DFT results

compound, case, method, remark, r_rms of the extra electron's orbital in the relaxed anion [Å]
gaseous SiF3(iPr-amd), "name: (N,N'-diisopropylacetamidinato)trifluorosilane", ωB97M-V//ωB97X-D3(BJ), the ion is at best metastable, 1.8
gaseous W(PF3)4, name: tetrakis(trifluorophosphine)tungsten, ωB97M-V//ωB97X-D3(BJ), -, 2.0